At the r²SCAN level, ZrV2Mo3 (P2/m) shows a calculated band-gap energy of 0.00 eV. At the HSE level, RbSnH (P21/m) shows a calculated band-gap energy of 0.94 eV. At the HSE level, Sn6SiO8 (F-43m) (at 5 GPa) shows a calculated band-gap energy of 1.64 eV. At the GGA-PBEsol level, Sr2ZnCdO2Se2 (Cm) (on the lattice of Sr2ZnCdO2Te2) shows a calculated band-gap energy of 1.40 eV. According to rVV10, InAlTeS₂ (Cm, No. 8) has a calculated band-gap energy of 0.27 eV. At the evGW0@PBEsol level, GaAlN₂ (Pmmn, No. 59) (-2% equibiaxial strain in (100)) shows a calculated band-gap energy of 3.81 eV. At the HSE level, CuAgAl₂Te₄ (I-4, No. 82) shows a calculated band-gap energy of 2.06 eV. According to HSE, MgHe₂TiF₆ (Fm-3m, No. 225) has a calculated band-gap energy of 6.91 eV.